Computed values

rev-vdW-DF2 run on NbWAl (P-6m2) finished: total DOS at the Fermi energy = 0.671 states/eV per atom, mean magnitude of the group velocity on the Fermi surface = 4.463 10⁵ m/s
revPBE run on PtNiSi (P63/mmc) finished: total DOS at the Fermi energy = 0.625 states/eV per atom
GGA-PBE run on argentous oxide (Ag2O) (Fm-3m), at the lattice parameters of Na2O finished: total DOS at the Fermi energy = 0.667 states/eV per atom, mean magnitude of the group velocity on the Fermi surface = 0.972 10⁵ m/s, single-crystal elastic constant C11 = 200.5 GPa, single-crystal elastic constant C12 = 105.6 GPa, single-crystal elastic constant C44 = -9.78 GPa
r²SCAN run on Zr2Nb3C2N3 (Cm), +1.5% uniaxial strain along [100] finished: total DOS at the Fermi energy = 0.331 states/eV per atom
PBE+SOC run on ordered Zr0.5Hf0.5Cu (Pmma), under 16 GPa (remark: doubtful: the k-mesh, or the interpolation on it, may be too coarse) finished: total DOS at the Fermi energy = 0.836 states/eV per atom
MS2 run on LiAg3 (P63/mmc), under biaxial strain of +2% in the (0001) plane finished: total DOS at the Fermi energy = 0.308 states/eV per atom
PBE+D3(BJ) run on AlGaSe2Te (R3m) finished: total DOS at the Fermi energy = 0.266 states/eV per atom
GGA-PBE run on MgCoAu (Amm2) finished: total DOS at the Fermi energy = 0.692 states/eV per atom, spin polarization near the Fermi level = -50.17 %, highest spin moment of any atom = 1.629 μ_B